Computed values

Within r2SCAN, the (011) face of Ag$_2$MgSiS$_4$ (No. 7) is found to have a specific surface energy of 0.36 J m-2.